a dangling bond on an In atom bonded to two P and one O, close to the interface of In-terminated InP(001) with HfO$_{2}$ (interface 2: InP(001)/HfO$_{2}$, lower InP face, cation termination, 1.0 Å into InP) was studied in HSE06 (remark: one site in one model; one charge is only metastable; the carrier is trapped on other atoms nearby; a charge may be bound only by the small cell; this method failed its lab check on Si and SiC; includes rebonding), where its trap energy E$_{T}$ − E$_{v}$ in InP band-edge reference, vertical transition -1 → 0 equals 0.73 eV, its reorganisation energy released in charge state 0 after vertical charge transition from -1 equals 0.98 eV and its offset ΔQ of the potential energy minima in the configuration coordinate diagram, 0/-1 equals 10.3 amu^½ Å.